formula & symmetry & method & electron mass parallel to the c-axis [m0] & electron effective mass along b [m0] \\
\hline
Ni(VO)2(PO4)2 & P21/c & r2SCAN+U & 2.9 & 36 \\